First-principles data

- amorphous SiO2 surface bearing 4.1 OH groups per nm², reaction O-H* + MoO2Cl2 → O-MoO2Cl* + HCl at a full inhibitor layer of acetic acid (bound by AcOH + OH* → C2H3O2* + H2O; 3.4 per nm²), less one molecule per cell,, 1.45 nm² of surface per supercell: optB88-vdW//r2SCAN+rVV10 (remark: not checked against measurements; one patch of a glass that a learned potential made; the separated products may be too high; the slab has a lower form) energy of the separated products relative to the separated reactants -0.05 eV
- amorphous Ta2O5 surface bearing 4.7 OH groups per nm², reaction O-[C4H12NSi]* + MoCl5 → O-MoCl4* + [C4H12NSi]Cl at a full inhibitor layer of bis(dimethylamino)dimethylsilane (bound by SiMe2(NMe2)2 + H* → SiC4H12N* + C2H7N; 3.1 per nm²), less one molecule per cell,, 1.27 nm² of surface per supercell: HSE06-D3(BJ)//r2SCAN+rVV10 (remark: not checked against measurements; one patch of a glass that a learned potential made; other bonds change too; the slab has a lower form) reaction energy to the adsorbed products, relative to the separated reactants -0.58 eV, energy of the separated products relative to the separated reactants -0.93 eV
- the reaction Mo(NH3)F3* → MoF3* + NH3* on Mo/N-terminated β-Mo2N(001): r2SCAN+rVV10//rev-vdW-DF2 (remark: this method puts whole depositions too far uphill; the program warned about an electronic state) reaction energy E_rxn, non-interacting separate adsorbates -0.05 eV
- clean Ru(0001) surface, reaction Zr(NMe2)4 → Zr(NMe2)3* + NMe2* (Zr(NMe2)4 = tetrakis(dimethylamido)zirconium), 1.01 nm² of surface per supercell: rev-vdW-DF2//r2SCAN+rVV10 (remark: not checked against measurements) reaction energy to the adsorbed products, relative to the separated reactants -3.36 eV
- amorphous Al2O3 surface bearing 7.2 OH groups per nm², reaction O-[C4H12NSi]* + AlMe3 → O-AlMe2* + [C4H12NSi]Me (AlMe3 = trimethylaluminium) at a full inhibitor layer of bis(dimethylamino)dimethylsilane (bound by SiMe2(NMe2)2 + H* → SiC4H12N* + C2H7N; 1.8 per nm²), less one molecule per cell,, 1.11 nm² of surface per supercell: r2SCAN+rVV10 (remark: not checked against measurements; one patch of a glass that a learned potential made; other bonds change too; the slab has a lower form) reaction energy to the adsorbed products, relative to the separated reactants -1.86 eV, energy of the separated products relative to the separated reactants -0.89 eV
- elementary step SiH4(ads) + Br(ads) → SiH3(ads) + HBr(ads) on the Si-terminated (10-12) surface of NbSi2: optB88-vdW//rev-vdW-DF2 (remark: not checked against measurements) reaction energy E_rxn, non-interacting separate adsorbates 1.13 eV
- SiI* + H* → HI* + Si* on the silicon-terminated (112) surface of tetragonal MoSi2: RPBE//rev-vdW-DF2 (remark: not checked against measurements; the surface itself rearranges) reaction energy E_rxn, non-interacting separate adsorbates 1.25 eV
- hydroxylated m-ZrO2(-111), bridging OH coverage 4.5 nm⁻², reaction O-[C4H12NSi]* + MoO2Cl2 → O-MoOCl2(O[C4H12NSi])* at a full inhibitor layer of bis(dimethylamino)dimethylsilane (bound by SiMe2(NMe2)2 + H* → SiC4H12N* + C2H7N; 2.3 per nm²), less one molecule per cell,, 1.33 nm² of surface per supercell: optB88-vdW//r2SCAN+rVV10 (remark: not checked against measurements; other bonds change too) reaction energy to the adsorbed products, relative to the separated reactants -0.68 eV
- elementary step SiH* + * → H* + Si* on Rh(211) with 20.6 Si/nm² pre-adsorbed, slab area 1.07 × 10⁻¹⁴ cm² per cell: optB88-vdW//rev-vdW-DF2 (remark: not checked against measurements; the surface itself rearranges; the layer rearranges into a lower form than its reference; an adsorbed state may be short-lived; the layer has a lower arrangement that the search missed) reaction energy E_rxn, non-interacting separate adsorbates 0.18 eV
- reaction AlCpI* → Al(Cp)* + I* on Al/Ni-terminated NiAl(110): rev-vdW-DF2 (remark: this method puts whole depositions too far uphill) reaction energy E_rxn, non-interacting separate adsorbates -0.51 eV
- Si(111) with a monolayer of H (one on each outermost Si atom), etch step (*Si)3Si• + BCl3(g) → (*Si)3SiCl + BCl2(g) (the dangling bond taking Cl from BCl3), simulation box with 1.15 nm² in-plane area: HSE06-D3(BJ)//r2SCAN+rVV10 with a ωB97M-V cluster correction (remark: not checked against measurements) energy of the separated products relative to the separated reactants 0.84 eV, energy of reaction from infinitely separated reactants to surface-bound products prior to desorption 0.58 eV, E_des of the gaseous product 0.26 eV
- reaction Ir(MeCp)(chd)* → Ir(cyclo[C(CH2)CHCHCHCH])(chd)* + H* on Ir(111), chd: 1,3-cyclohexadiene: RPBE//rev-vdW-DF2 (remark: this method puts whole depositions too far uphill) reaction energy E_rxn, non-interacting separate adsorbates -1.71 eV
- clean W(110) surface, reaction ZrCl4 → ZrCl3* + Cl* at a full inhibitor layer of butanethiol (bound by BuSH → C4H9* + S* + ½ H2; 2.7 per nm²), less one molecule per cell,, 1.48 nm² of surface per supercell: optB88-vdW//r2SCAN+rVV10 (remark: not checked against measurements) reaction energy to the adsorbed products, relative to the separated reactants -2.19 eV
- splitting of surface-bound Ir(CH3NC(CH3)NCH2)(CO)2 into Ir(CO)2 and CH3NC(CH3)NCH2 adsorbates on the aluminum/iridium-terminated (110) face of IrAl: rev-vdW-DF2 (remark: this method puts whole depositions too far uphill) reaction energy E_rxn, non-interacting separate adsorbates -0.66 eV
- CHOH(ads) → COH(ads) + H(ads) on ε-TaN(10-11) (N termination): optB88-vdW//rev-vdW-DF2 (remark: not checked against measurements) reaction energy E_rxn, non-interacting separate adsorbates -0.44 eV
- amorphous TiO2 surface bearing 4.1 OH groups per nm², reaction O-H* + HfCl4 → O-HfCl3* + HCl, 1.46 nm² of surface per supercell: rev-vdW-DF2//r2SCAN+rVV10 (remark: not checked against measurements; one patch of a glass that a learned potential made) reaction energy to the adsorbed products, relative to the separated reactants -1.36 eV, energy of the separated products relative to the separated reactants -0.93 eV, energy of desorption of the volatile product 0.43 eV
- H-transfer step from adsorbed SiH3OH to the Mo(110) surface, SiH3OH* → SiH2OH* + H*: r2SCAN+rVV10//rev-vdW-DF2 (remark: not checked against measurements) reaction energy E_rxn, non-interacting separate adsorbates -0.38 eV
- bond scission in adsorbed SiBr2Cl2 yielding SiBr2Cl* + Cl* on the Si/Ti-terminated (131) plane of the C54 polymorph of TiSi2 (Miller indices for a < b < c): rev-vdW-DF2 (remark: not checked against measurements) reaction energy E_rxn, non-interacting separate adsorbates -2.77 eV
- the reaction AlH2F* → AlH2* + F* on Al-terminated RuAl(100): optB88-vdW//rev-vdW-DF2 (remark: this method puts whole depositions too far uphill) reaction energy E_rxn, non-interacting separate adsorbates 0.29 eV
- the reaction cyclo[CH(SiCl)CHCHCHCH]* → cyclo[CH(Si)CHCHCHCH]* + Cl* on Si-terminated TiSi(210) (axes b < c < a): optB88-vdW//rev-vdW-DF2 (remark: not checked against measurements) reaction energy E_rxn, non-interacting separate adsorbates 0.22 eV
- disordered RuO2 layer on Ru(0001), with 3.8 OH per nm² (a model of ruthenium's native oxide), reaction MoOCl4 → MoCl4* + O*, 1.57 nm² cell: rev-vdW-DF2//r2SCAN+rVV10 (remark: not checked against measurements; its electronic state is in doubt; one patch of a glass that a learned potential made; the product is barely a minimum; the reference surface relaxed to a lower form; the surface rearranged as it relaxed) reaction energy to the adsorbed products, relative to the separated reactants -1.01 eV
- amorphous HfO2 surface bearing 6.7 OH groups per nm², reaction [C4H9S]* + Hf(NMe2)4 → NMe2* + [C4H9S]Hf(NMe2)3 (Hf(NMe2)4 = tetrakis(dimethylamido)hafnium) at a full inhibitor layer of butanethiol (bound by BuSH + OH* → C4H9S* + H2O; 3.3 per nm²), less one molecule per cell,, 1.19 nm² of surface per supercell: rev-vdW-DF2//r2SCAN+rVV10 (remark: not checked against measurements; in the adsorbed product the ligand only bridges to the surface; one patch of a glass that a learned potential made) reaction energy to the adsorbed products, relative to the separated reactants -0.87 eV
- H-transfer step from adsorbed CH3CH(CH3)NC(CH3)O to the Cu(111) surface, CH3CH(CH3)NC(CH3)O* → CH3C(CH3)NC(CH3)O* + H*: rev-vdW-DF2 (remark: not checked against measurements) reaction energy E_rxn, non-interacting separate adsorbates 0.85 eV
- 4H-SiC(0001), with one H on each top Si atom, reaction Si-H* + MoO2Cl2 → Si-(MoO2Cl2·H)*, 0.98 nm² cell: HSE06-D3(BJ)//r2SCAN+rVV10 (remark: not checked against measurements; on the hexagonally stacked one of this polytype's two terraces) reaction energy to the adsorbed products, relative to the separated reactants -1.04 eV
- amorphous MoO3 with 4.1 OH/nm² (model of the native oxide on Mo), reaction Ru(tmm)(CO)3 → Ru(tmm)(CO)2* + CO (Ru(tmm)(CO)3 = tricarbonyl(trimethylenemethane)ruthenium) at a full inhibitor layer of (dimethylamino)trimethylsilane (bound by SiMe3(NMe2) + H* → SiC3H9* + C2H7N; 2.7 per nm²), less one molecule per cell,, 1.46 nm² of surface per supercell: optB88-vdW//r2SCAN+rVV10 (remark: not checked against measurements; one patch of a glass that a learned potential made) reaction energy to the adsorbed products, relative to the separated reactants 0.08 eV, energy of the separated products relative to the separated reactants 0.31 eV
- *COH → *CO + *H on the Al/Sc-terminated Al3Sc(111) facet: RPBE//rev-vdW-DF2 (remark: not checked against measurements) reaction energy E_rxn, non-interacting separate adsorbates -1.19 eV
- elementary step SiBr2CH3* + * → CH3* + SiBr2* on tetragonal WSi2(112) with Si termination: r2SCAN+rVV10//rev-vdW-DF2 (remark: not checked against measurements) reaction energy E_rxn, non-interacting separate adsorbates -0.34 eV
- clean Co(0001) surface, reaction [C2H3O2]* + Ru(tmm)(CO)3 → [C2H3O2]Ru(tmm)(CO)2* + CO (Ru(tmm)(CO)3 = tricarbonyl(trimethylenemethane)ruthenium) at a full inhibitor layer of acetic acid (bound by AcOH → C2H3O2* + ½ H2; 6.8 per nm²), 1.47 nm² of surface per supercell: r2SCAN+rVV10 (remark: not checked against measurements) reaction energy to the adsorbed products, relative to the separated reactants 1.05 eV
- surface reaction AlBrCl3* → AlCl3* + Br* on the Al-terminated γ-TiAl(110) surface: RPBE//rev-vdW-DF2 (remark: this method puts whole depositions too far uphill) reaction energy E_rxn, non-interacting separate adsorbates -0.45 eV
- splitting of chemisorbed CH3CH2CH2 into adsorbed CH3CH2CH and a hydrogen adatom on Si-terminated Mo3Si(110): rev-vdW-DF2 (remark: not checked against measurements) reaction energy E_rxn, non-interacting separate adsorbates 0.66 eV
- a-SiO2 with OH:Si = 1:6 (Si36O75H6 cell), reaction Si-O + HCl → Si-Cl + H-O of one molecule with one Si-O bond, min. found across such bonds: rev-vdW-DF2 on r2SCAN+rVV10 geometries (remark: the same calculation in r2SCAN+rVV10 missed its lab check on reaction energies; the glass is a bond-switching model) overall reaction energy from the free gas molecule and guest-free glass to the product (negative if downhill) -0.28 eV
- NH2/H-terminated AlN(10-10), with one NH2 per surface Al and one H per surface N, reaction N-H* + N-AlMeCl* → (N)2AlCl* + CH4 (later ligand exchange; following N-H* + AlMe2Cl → N-AlMeCl* + CH4; the grafted Al is bonded to one N and one NH2 of the surface), slab model with a 0.93 nm² lateral cell: r2SCAN+rVV10 (remark: not checked against measurements) reaction energy to separated products at the most favorable site found 0.55 eV